First-principles data

1. polar orthorhombic HfO2 [#29], (100)-oriented surface, film thickness 7.8 Å: LDA electron affinity 3.48 eV [observed: HfO2 (phase not stated): electron affinity 2.5 eV]
2. ordered Ga0.8Al0.2P0.4As0.6 [#160], (11-20)-oriented surface, film thickness 7.8 Å: HSE06 electron affinity 3.87 eV
3. BiSbSTe2 [#160], two-dimensional crystal, 1-layer-thick film: LDA (remark: doubtful) electron affinity 4.61 eV
4. ordered In0.5Ga0.5As0.5Sb0.5 [#160], (11-20)-oriented surface, film thickness 4.4 Å: PBEsol+D3 electron affinity 3.64 eV